Simulation summary

r²SCAN ΔSCF on r²SCAN+rVV10 geometries predicts that an N atom (in C6H18N3Si; bonded to 2 C and Si) of reacted SiH(NMe2)3 (split into C6H18N3Si (on N and Si) and H (on N)) on beta-Si3N4 (0001) (clean surface) (at a coverage of 0.67/nm²) (remark: not checked against measurements; the surface is metastable, as it has a lower form; other products may be lower) has a shift in nitrogen 1s binding energy from that of nitrogen bonded to 2 C and Si in tris(dimethylamino)silane vapour of 0.10 eV, an initial-state component of the N 1s chemical shift with respect to N with one Si and 2 C neighbours in tris(dimethylamino)silane vapour of 1.38 eV and a final-state contribution to the N 1s core-level shift vs. N bonded to 2 C and Si in gas-phase SiH(NMe2)3 of -1.28 eV.